Computed values

a shorted capacitor of tetragonal (P4mm) PbTiO3 (001) on SrO-ended SrRuO3(001) and under Ir(001), 17 cation planes thick, ending in TiO2, cubic perovskite SrRuO3 and fcc Ir strained to fit the film, abrupt single-domain model, polarized away from the top interface by r²SCAN+rVV10 (remark: not checked against measurements; carriers spilled into the film in r2SCAN+rVV10, so barriers and fields reflect a pinned band edge, not the interface) => thickness-direction zero-field polarization of the structure midway through the film 79.2 μC/cm², D at the film center 77.5 μC/cm²
polar orthorhombic Hf0.5Zr0.5O2(111) thin film (space group Pca2_1) with iridium (111) top and bottom electrodes shorted together, 6 cation planes thick, ordered alloy, fcc Ir strained to fit the film, abrupt single-domain model, polarization counted from cubic fluorite, with 1/2 O added and 1/2 H added for each outermost cation at its top interface, polarized away from the top interface by r²SCAN+rVV10 (remark: not checked against measurements) => polarization along the film normal for the mid-film structure at zero electric field, with respect to cubic fluorite 28.7 μC/cm², D at the film center 27.8 μC/cm², through-thickness strain in the middle of the film relative to bulk strained to the same in-plane lattice 0.1 %, mean out-of-plane polar shift between the cation and anion sublattices in the bulk 0.17 Å